DFT results

Bi2LaO4Cl (P4/mmm, no. 123), element: O, temperature: 1200, vacancies: 2 by PET-MAD corrected by r2SCAN, by classical dynamics -> log10 of the O tracer diffusion coefficient (or its upper bound) at 1200 K with 2% O vacancies, from MD with a DFT-corrected potential -5.55 cm²/s, log O-ion conductivity (or upper bound) at 1200 K with 2% O vacancies 0.07 log₁₀ of S/cm, activation energy of oxygen self-diffusion with 2% vacancies on the oxygen sublattice from molecular dynamics with a DFT-corrected interatomic potential 0.28 eV